Q: What does DFT-r2SCAN give for Cl3 La3 O6 Re1 (P6₃/m)?
A: The O 2p orbital occupancy per atom is 4.8, the O 2p-band center vs. VBM (occupied states) is -4.24 eV, the Cl 3p orbital occupancy per atom is 5.4 and the Cl 3p-band center vs. VBM (occupied states) is -3.70 eV.

Task: estimate the DFT-r2SCAN result for CuNbF6 (P-31c).
Answer: Cu 3d orbital occupancy per atom 9.7, Cu 3d-band center vs. VBM (occupied states) -0.50 eV, Nb 4d orbital occupancy per atom 2.3, Nb 4d-band center vs. VBM (occupied states) -7.72 eV, F 2p orbital occupancy per atom 5.5 and F 2p-band center vs. VBM (occupied states) -6.56 eV

Task: estimate the DFT-r2SCAN result for RbSeF6 (R-3m).
Answer: Rb 4p orbital occupancy per atom 6.0, Rb 4p-band center vs. VBM (occupied states) -8.90 eV, Se 4p orbital occupancy per atom 1.4, Se 4p-band center vs. VBM (occupied states) -7.78 eV, F 2p orbital occupancy per atom 5.4 and F 2p-band center vs. VBM (occupied states) -4.39 eV

Task: estimate the DFT-r2SCAN result for Al3 Ba2 Pd2 (C2/m).
Answer: Ba 5p orbital occupancy per atom 6.0, Ba 5p-band center vs. E_F (occupied states) -14.01 eV, Pd 4d orbital occupancy per atom 9.4, Pd 4d-band center vs. E_F (occupied states) -3.44 eV, Al 3p orbital occupancy per atom 2.5 and Al 3p-band center vs. E_F (occupied states) -2.50 eV

Q: What does DFT-r2SCAN give for Fe4 Ga1 Y4 (C2/m)?
A: The Y 4d orbital occupancy per atom is 2.1, the Y 4d-band center vs. E_F (occupied states) is -1.68 eV, the Fe 3d orbital occupancy per atom is 6.8, the Fe 3d-band center vs. E_F (occupied states) is -2.27 eV, the Ga 4s orbital occupancy per atom is 1.2 and the Ga 4s-band center vs. E_F (occupied states) is -6.72 eV.

Q: What does DFT-r2SCAN give for Al2 Fe1 Pt9 (P4/mmm)?
A: The Fe 3d orbital occupancy per atom is 6.3, the Fe 3d-band center vs. E_F (occupied states) is -4.15 eV, the Pt 5d orbital occupancy per atom is 9.0, the Pt 5d-band center vs. E_F (occupied states) is -3.65 eV, the Al 3p orbital occupancy per atom is 2.1 and the Al 3p-band center vs. E_F (occupied states) is -5.09 eV.

Task: estimate the DFT-r2SCAN result for Ga1 Pd3 (P4/mbm).
Answer: Pd 4d orbital occupancy per atom 9.3, Pd 4d-band center vs. E_F (occupied states) -2.70 eV, Ga 4s orbital occupancy per atom 1.2, Ga 4s-band center vs. E_F (occupied states) -6.86 eV, Ga 4p orbital occupancy per atom 1.9 and Ga 4p-band center vs. E_F (occupied states) -3.85 eV

Task: estimate the DFT-r2SCAN result for Ir1 La3 Ni2 Zn3 (P6̄2m).
Answer: La 5d orbital occupancy per atom 2.6, La 5d-band center vs. E_F (occupied states) -2.28 eV, La 4f orbital occupancy per atom 0.2, La 4f-band center vs. E_F (occupied states) -1.57 eV, Ni 3d orbital occupancy per atom 8.9 and Ni 3d-band center vs. E_F (occupied states) -1.78 eV

Q: What does DFT-r2SCAN give for Ba2 Ge4 Ir4 Mg1 (Cmcm)?
A: The Ge 4p orbital occupancy per atom is 3.0 and the Ge 4p-band center vs. E_F (occupied states) is -3.41 eV.

Task: estimate the DFT-r2SCAN result for Al9 Ca2 Pt3 (C2/c).
Answer: Pt 5d orbital occupancy per atom 9.0, Pt 5d-band center vs. E_F (occupied states) -4.59 eV, Al 3p orbital occupancy per atom 2.3 and Al 3p-band center vs. E_F (occupied states) -3.72 eV

Q: What does DFT-r2SCAN give for Ge1 Ni15 Zn4 (P4/mmm)?
A: The Ni 3d orbital occupancy per atom is 8.9, the Ni 3d-band center vs. E_F (occupied states) is -1.91 eV, the Zn 3d orbital occupancy per atom is 10, the Zn 3d-band center vs. E_F (occupied states) is -7.26 eV, the Ge 4s orbital occupancy per atom is 1.5 and the Ge 4s-band center vs. E_F (occupied states) is -9.79 eV.

Q: What does DFT-r2SCAN give for ZrMn2Al5 (I4/mmm)?
A: The Zr 4d orbital occupancy per atom is 3.6, the Zr 4d-band center vs. E_F (occupied states) is -2.34 eV, the Mn 3d orbital occupancy per atom is 5.9, the Mn 3d-band center vs. E_F (occupied states) is -2.42 eV, the Al 3p orbital occupancy per atom is 2.2 and the Al 3p-band center vs. E_F (occupied states) is -3.70 eV.